Computed values

According to r2SCAN meta-GGA, the 121Sb Mössbauer effect in Ni2Sn2Sb (P21/m, no. 11) has a chemical isomer shift of antimony with respect to InSb of -0.70 mm/s, a signed quadrupole coupling constant (QCC) of Sb of 3.44 mm/s, a zz component of the Sb electric-field-gradient tensor in its principal axis system of -7.84 ×10²¹ V/m² and an electric field gradient asymmetry η at the antimony nucleus of 0.39.
According to r2SCAN meta-GGA, the 121Sb Mössbauer effect in FeZrSbO6 (P312, no. 149) has a chemical isomer shift of antimony with respect to InSb of 8.24 mm/s, a signed quadrupole coupling constant (QCC) of Sb of -1.12 mm/s, a zz component of the Sb electric-field-gradient tensor in its principal axis system of 2.55 ×10²¹ V/m² and an electric field gradient asymmetry η at the antimony nucleus of 0.00.
According to r2SCAN+rVV10, the 121Sb Mössbauer spectrum of CsAu2SbSe4 (I222) has a chemical isomer shift of antimony with respect to InSb of 0.41 mm/s, a signed quadrupole coupling constant (QCC) of Sb of -0.88 mm/s, a zz component of the Sb electric-field-gradient tensor in its principal axis system of 2.00 ×10²¹ V/m² and an electric field gradient asymmetry η at the antimony nucleus of 0.31.
According to r2SCAN meta-GGA, the 121Sb Mössbauer spectrum of Zr6BiSb (Pm-3) has a chemical isomer shift of antimony with respect to InSb of 2.55 mm/s and a signed quadrupole coupling constant (QCC) of Sb of 0.00 mm/s.
At the r2SCAN meta-GGA level, the 121Sb Mössbauer spectrum of Ta4SiSb2 (I4/mcm) shows a chemical isomer shift of antimony with respect to InSb of 1.68 mm/s, a signed quadrupole coupling constant (QCC) of Sb of -2.99 mm/s, a zz component of the Sb electric-field-gradient tensor in its principal axis system of 6.83 ×10²¹ V/m² and an electric field gradient asymmetry η at the antimony nucleus of 0.03.
At the r2SCAN meta-GGA level, the 121Sb Mössbauer effect in RaGa2Sb2O7 (R32, no. 155) shows a chemical isomer shift of antimony with respect to InSb of -1.60 mm/s, a signed quadrupole coupling constant (QCC) of Sb of 14.90 mm/s, a zz component of the Sb electric-field-gradient tensor in its principal axis system of -34.0 ×10²¹ V/m² and an electric field gradient asymmetry η at the antimony nucleus of 0.00.
At the r2SCAN meta-GGA level, the 121Sb Mössbauer effect in SrRh6SbAs3 (P-6m2, no. 187) shows a chemical isomer shift of antimony with respect to InSb of 2.88 mm/s, a signed quadrupole coupling constant (QCC) of Sb of 0.84 mm/s, a zz component of the Sb electric-field-gradient tensor in its principal axis system of -1.92 ×10²¹ V/m² and an electric field gradient asymmetry η at the antimony nucleus of 0.00.
At the r2SCAN+rVV10 level, the 121Sb Mössbauer effect in BaAgSbSe3 (C2/c, no. 15) shows a chemical isomer shift of antimony with respect to InSb of -3.56 mm/s, a signed quadrupole coupling constant (QCC) of Sb of 9.81 mm/s, a zz component of the Sb electric-field-gradient tensor in its principal axis system of -22.4 ×10²¹ V/m² and an electric field gradient asymmetry η at the antimony nucleus of 0.23.